Within RPBE, substitutional Cu on the Si site at the Σ3 (112)[1-10] symmetric tilt grain boundary in CoSi2 (fluorite structure) (1 solute atom per 1.04 nm²) (remark: not checked against measurements) is found to have a solute binding energy at the most stable site relative to a substitutional site in bulk CoSi2, negative if bound of -1.06 eV.
Within optB88-vdW//rev-vdW-DF2, the reaction Al(CH3CH(CH2)CH3)2(iPr-amd)* → Al(CH3CH(CH2)CH3)(iPr-amd)* + CH3CH(CH2)CH3* on Al-terminated Ni2Al3(10-11) (iPr-amd: N,N'-diisopropylacetamidinate) (remark: this method puts whole depositions too far uphill) is found to have an energy change of the surface reaction, each species adsorbed on its own of -1.23 eV.
The 48 In atoms in amorphous In-Zn oxide (In:Zn = 2:1) (defect-free, quenched sample 6) was studied in r2SCAN meta-GGA (remark: such values missed their lab check, which had only other elements; a learned potential made the glass), where its overall mean magnitude of the ¹¹⁵In NMR quadrupolar coupling C_Q equals 184 MHz, its average magnitude of C_Q(¹¹⁵In) for the 18 In atoms bonded to 5 O equals 171 MHz and its average magnitude of C_Q(¹¹⁵In) for the 28 In atoms bonded to 6 O equals 194 MHz.
The Zr_{Sc}–F_{O} center in cubic Sc2O3 (most favourable atomic arrangement for each defect charge) was studied in HSE06 hybrid DFT (remark: not checked against measurements), where its formation energy change ΔE_form of the defect in charge state 0 for a -1.5% hydrostatic change in cell volume equals 124 meV, its formation energy change ΔE_form of the defect in charge state 0 for a +1.5% hydrostatic change in cell volume equals -124 meV, its change in defect formation energy at -2% biaxial strain in the (001) plane, most favorable orientation, charge state 0 equals 182 meV, its change in defect formation energy at +2% biaxial strain in the (001) plane, most favorable orientation, charge state 0 equals -202 meV, its ΔE_form (-1% strain, uniaxial stress ∥ [110], q = 0, most stable orientation) equals 15 meV and its ΔE_form (+1% strain, uniaxial stress ∥ [110], q = 0, most stable orientation) equals -52 meV.
The reaction N-H* + SiHCl3 → N-SiHCl2* + HCl (first ligand exchange) on β-Si3N4(0001) substrate with reactive-site densities of 6.0 NH2/nm² and 6.0 NH/nm² (1.50 nm² surface cell) was studied in transition-state theory on ωB97M-V//r2SCAN+rVV10 with a CCSD(T) cluster correction (remark: r2SCAN+rVV10 missed its lab check on barriers; a lower path may exist), where its lg(r/s⁻¹) per free surface site, gas → TS, 1 Torr, 100 °C equals 2.0, its lg(r/s⁻¹) per free surface site, gas → TS, 1 Torr, 200 °C equals 1.6, its lg(r/s⁻¹) per free surface site, gas → TS, 1 Torr, 300 °C equals 1.5, its lg(r/s⁻¹) per free surface site, gas → TS, 1 Torr, 400 °C equals 1.4, its log10 of the rate constant in s⁻¹ from the adsorbed state at 100 °C equals 5.1 and its log10 of the rate constant in s⁻¹ from the adsorbed state at 200 °C equals 6.5.
The H_{i}–Hf_{La} center in A-type La2O3 (charge 0, on the O site with 4 La at 2.37 to 2.45 Å, atom: Hf with 6 O at 2.09 to 2.18 Å, part of the defect) was studied in r2SCAN meta-GGA, where its ground-state Bader charge of Hf equals 2.59 e.
The W_{Hf}–C_{O} center in monoclinic HfO2 (charge +1, spin 1/2, on the O site with 4 Hf at a mean 2.20 Å, about C1 symmetry, nucleus: W with 6 O at 1.89 to 2.25 Å and 1 C at 1.91 Å, part of the defect, 1.91 Å from the atom with the most spin) was studied in HSE06 hybrid DFT (remark: transition-metal guests' couplings missed their lab check; this charge is never the stable one; the isotropic part lacks core polarization; in a test radical the isotropic part was over 25% off the all-electron value), where its b(¹⁸³W) (hyperfine tensor with A∥ = a + 2b) equals 3.41 MHz.
A recoiling O atom in InGaZnO4 (layered, Ga/Zn-ordered structure, axes b < a < c, bonded to 1 Ga and 3 In, 182-atom cell at 0 K, kicked along [-1 0.76 0.51], 20° from pointing at a bonded neighbour, on a line that passes 0.8 Å from the In atom 2.1 Å ahead, one trajectory after a recoil of 29.7 eV) was studied in r2SCAN molecular dynamics (remark: may be off, as a trajectory didn't conserve energy well; may depend on the k-points and the cell's size), where its ΔE_pot at 2.97 fs (relative to the pristine crystal) equals 2.91 eV, its ΔE_pot at 4.17 fs (relative to the pristine crystal) equals 7.15 eV, its ΔE_pot at 5.41 fs (relative to the pristine crystal) equals 13.92 eV, its ΔE_pot at 8.31 fs (relative to the pristine crystal) equals 17.15 eV, its ΔE_pot at 12.78 fs (relative to the pristine crystal) equals 8.46 eV and its ΔE_pot at 19.18 fs (relative to the pristine crystal) equals 12.12 eV.
Within HSE06 hybrid DFT, Al/Mo co-doped tetragonal HfO2 (P42/nmc) with 6.25% Al and 3.12% Mo on the cation sites (zero external stress, random alloy modelled by one Hf29Al2MoO64 SQS) (remark: not checked against measurements; the tetragonal cell is distorted, and is tetragonal only on average) is found to have a mean optical dielectric constant of 4.34.
Within HSE06 hybrid DFT, the Si DB (back-bond neighbors: 1 Ge, 1 O, 1 Si) near the SiO2/strained Si0.5Ge0.5(001) interface (in-plane lattice constant of Si) (0.7 Å into the Si0.5Ge0.5 from interface 2, total charge 0, reaction: Si• + HF → Si-F + H) (remark: one path at one site in one model; the released atom ends up bonded, not free; an end point may not be fully relaxed; the path dips below its end; not checked against measurements) is found to have a relative energy of the final state (zero: separated neutral dangling bond and HF gas molecule) of -0.40 eV.
Within r2SCAN meta-GGA, a Zn atom (bonded to 4 O; 3.63 Å from the defect) at interstitial H (charge -1; as a hydroxyl; nearest metals Zn at 2.4 Å, Ga at 2.4 Å, Zn at 2.5 Å, Zn at 2.6 Å and Ga at 2.6 Å) in amorphous In-Ga-Zn oxide (In:Ga:Zn = 1:3:6) (remark: such values missed their lab check; a learned potential made the glass; metals trap two of the electrons, and in HSE06 such forms are almost never as stable as charge +1; includes a lasting rearrangement of the glass) is found to have a nuclear quadrupole coupling constant C_Q of ⁶⁷Zn of -14.4 MHz and an asymmetry parameter η of the electric field gradient tensor of 0.58.
Ag_{Al} in RhAl (Pm-3m) was studied in optB86b-vdW on r2SCAN geometries (remark: not checked against measurements), where its Ag impurity formation energy, referenced to bulk Ag and bulk Al equals 2.18 eV.
Within LAK with a full core hole on r2SCAN geometries, an O atom (neighbours Zn at 1.94 Å (which has 4 O), Zn at 2.00 Å (5 O), Zn at 2.04 Å (4 O), Zn at 2.17 Å (5 O)) in non-crystalline In–Ga–Zn oxide with [In]:[Ga]:[Zn] = 2:1:3 (defect-free quenched configuration #7, spectral broadening 1 eV, measured ZnO peak used as the energy calibration standard) (remark: such values missed their lab check; a learned potential made the glass) is found to have an O K-edge absorption onset at a cross section of 0.25 Mb of 531.70 eV, a center of mass of the O K-edge XAS spectrum between 528 and 548 eV of 538.31 eV, an E_peak (O K-edge XAS, peak 1 of 4) of 534.7 eV, an absorption peak position E_peak at the O K edge (peak 2 of 4) of 538.0 eV, an O K-edge photoabsorption peak location (no. 3 of 4) of 540.6 eV and an energy of the 4th of 4 peaks in the oxygen K-edge X-ray absorption spectrum of 544.3 eV.
Within rev-vdW-DF2, the band of the torsion of CH3 bonded to C (mixed with the skeletal bend at N bonded to two C and Si; rock of CH3 bonded to C; one mode per cell) at the reacting site after the step O-SiMe3* + SiH2(NEt2)2 → O-SiH2(NEt2)* + SiMe3(NEt2) (earlier: SiMe3(NMe2) binds at O-H and loses NMe2 as HNMe2) on SiO2(101) (α-cristobalite, 4.9 single silanols/nm²) (cell area 1.6 nm²) (remark: such values missed their lab check in r2SCAN+rVV10; the product may have lower forms; less sure, as it couples to atoms that were held) is found to have a ν̃_harm of 324 1/cm.
the aqueous cleavage of the Si-O bond of Si(OH)3-OSiH3 (a cluster model of SiO2) by H3PO4 (4 further explicit waters, etchant at 1 mol/L, associative path) was studied in ωB97M-V/SMD//B3LYP-D4 (remark: this method missed its lab check), where its activation free energy at 25 °C (largest rise from the reactants or any earlier minimum) equals 72.1 kJ/mol, its common logarithm of the transition-state theory (TST) rate per bond per second in 1 molar etchant at 25 °C equals 0.2 and its log_10 of the per-bond second-order Eyring rate constant (M⁻¹ s⁻¹) at 25 °C in the dilute limit equals 0.2.
the step MoF5* + Al* → MoF4* + AlF* on Mo(110) with a preadsorbed Al coverage of 14.3 nm⁻² (surface cell area 1.12 nm²) was studied in optB88-vdW//rev-vdW-DF2 (remark: the same calculation in rev-vdW-DF2 missed its lab check on clean surfaces' barriers; an adsorbed state may be short-lived; it may split as it lands), where its E_TS − E_IS, with the reactants adsorbed separately as the initial state equals 0.53 eV.
Within HSE06 ΔSCF on r2SCAN+rVV10 geometries, a Si atom (in C4H13N2Si; bonded to H and 2 N, and to O of the surface) of the adsorbed product of the step O-H* + SiH(NMe2)3 → O-SiH(NMe2)2* + HNMe2 on hydroxylated α-Al2O3(0001), with 5.1 terminal OH and 5.1 bridging OH per nm² (coverage 0.73 per nm²) (remark: not checked against measurements; the product may have lower forms) is found to have a shift in Si 2p3/2 binding energy relative to Si bonded to H and 3 N in SiH(NMe2)3 gas of 0.42 eV.
The F_{i}–S_{Ge} center in diamond-cubic Ge (Fd-3m) (μ_tot(q = 0) = 1 μB, μ_tot(q = -1) = 0 μB) was studied in HSE06 + one-dimensional multiphonon theory (remark: one charge is never the lowest (negative U); it has rearranged away from the named sites; one vibration describes it poorly; from an extrapolated curve; such values missed their lab check badly, and real capture can be far faster), where its direct nonradiative multiphonon hole capture cross section at T = 300 K, initial charge state -1 equals 1.3e-14 cm², its direct nonradiative multiphonon hole capture cross section at T = 150 K, initial charge state -1 equals 1.5e-14 cm², its direct nonradiative multiphonon hole capture cross section at T = 450 K, initial charge state -1 equals 9.7e-15 cm², its C_p (300 K, direct multiphonon capture, defect charge q = -1 before capture) equals 2.4e-07 cm³/s and its thermal activation energy of σ_p near 300 K, hole capture by the defect in charge state -1 equals -0.01 eV.
A Zn atom (neighbours O at 2.01, 2.10, 2.11, 2.14 and 2.19 Å; nearest metal Zn at 3.01 Å) in amorphous In-Ga-Zn oxide (In:Ga:Zn = 2:3:1) (defect-free, quenched sample 3) was studied in HSE06 ΔSCF on r2SCAN geometries (remark: not checked against measurements; a learned potential made the glass), where its Zn 2p binding energy relative to the average for zinc in the defect-free film equals 0.14 eV.
Within PBEsol on HSE06 geometries, Ti_{Ga} in zinc-blende GaAs (charge 0, spin 1/2, about D2d symmetry, nucleus: Ti with 4 As at 2.51 to 2.52 Å, part of the defect and with the most spin) (remark: transition-metal guests' couplings missed their lab check; a mean over unlike nuclei or directions; another electronic state than HSE06's; the orbital term is left out, and may be large) is found to have an axial component of the ⁴⁷Ti hyperfine tensor, (A∥ − a_iso)/2 of -1.90 MHz.
An N atom (in C6H18N3Sn; bonded to 2 C and Sn, and to Al of the surface; one of 2 alike) of reacted Sn(NMe2)4 (split into C6H18N3Sn (on Al) and C2H6N (on Al)) on bare Al(111) (coverage 0.91 per nm²) was studied in PBEsol ΔSCF on r2SCAN+rVV10 geometries (remark: its lab check passed, but had no case like this; other products may be lower), where its N 1s core-level binding energy relative to E_F (calibrated against one experimental peak) equals 398.26 eV.
Within rev-vdW-DF2 on r2SCAN+rVV10 geometries, one triplet O2 molecule in ZrSiO4 in the amorphous state (at one cell's bottleneck, in a ring of 3 Zr, 2 Si and 5 O atoms, centred 1.95 Å from the nearest atom of the undisturbed glass, closest contact O to O 2.35 Å) (remark: not checked against measurements; a learned potential made the glass; bonds of the glass change; the search can miss sites where the gas takes an electron or reacts) is found to have a permeation energy barrier ΔE_perm (top of the easiest pathway through the glass, with the free gas as zero) of 1.70 eV and a migration energy E_m (deepest site to the peak of the lowest-barrier path across the glass) of 1.51 eV.
Within ωB97M-V//r2SCAN+rVV10, the reaction H* + H* → H2(g) (recombinative desorption) at two bonded surface atoms (In-H and Sb-H) on InSb (110) surface, otherwise clean (1.80 nm² surface cell) (remark: not checked against measurements) is found to have a reaction energy including product desorption of -0.18 eV, a reaction energy with products still adsorbed of -0.28 eV and an energy of desorption of the gaseous product of 0.10 eV.
gaseous Al(C9H15O2)3 (C9H15O2 has SMILES CCCCC(C(C)=O)=C(C)[O-]) (from a hypothetical P-1 polymorph, 2 formula units per primitive cell, isotypic with the Co analogue) was studied in rev-vdW-DF2, where its permanent dipole moment equals 1.80 D and its mean Al-O bond length equals 1.888 Å.